First-principles data

When the Pt_i defect in C (Fd-3m, cubic) is calculated with HSE06 (remark: a lower state may be missing; spin-orbit coupling matters here, and is left out; less sure for a partly filled d or f shell; a charge may not be stable; the host's gap may be too narrow; not converged with the cell's size; this method missed its lab check), the transition level ε(-1/-2) measured from the VBM is 5.01 eV and the transition level ε(-1/-2) measured down from the CBM is 0.28 eV. We ran DD-PBE0 on a N2_i molecule in a-In-Ga-Zn-O at an In:Ga:Zn atomic ratio of 1:4:1 (adjacent to a void, where the charge 0 state is an N2 molecule with no metal bound to either N, Fermi energy at the conduction band edge, relative to gaseous N2) (remark: a learned potential made the glass; not checked against measurements; without dispersion; one site in one model) and found that its defect formation energy, q = 0 is 1.96 eV. When *CH2C(CH)O + *O → *CH2C(C)O + *OH on Pt(111) is calculated with RPBE//rev-vdW-DF2, the activation energy relative to the separately adsorbed reactants is 1.42 eV. We ran ωB97M-V/SMD//B3LYP-D4 on rupture of the In–P bond of In(OH)2(H2O)-PH2 (a molecular model of InP) on attack by acetic acid in water (microsolvated by 3 extra waters, 1 mol/L etchant, metal binds the entering ligand first) (remark: this method missed its lab check; includes the metal's uptake of water; the metal may hold too few waters) and found that its ΔE_el(separated reactants → reactant complex) is -81.8 kJ/mol, its electronic energy of the first transition state relative to the separated reactants (2 In-O bonds form) is -37.9 kJ/mol, its ΔE_elec of Int1 (incoming non-aqua ligand coordinated to the metal, bond not yet cleaved) relative to infinitely separated reactants is -108.2 kJ/mol, its TS2 electronic energy (3 × H transfer, vs. free reactants) is 5.2 kJ/mol, its electronic energy of IM2 (uncleaved, with a new non-water group attached to the metal) relative to the sum of the isolated reactant energies is -67.1 kJ/mol and its TS3 electronic energy (In-O bond breaks, vs. free reactants) is -52.1 kJ/mol.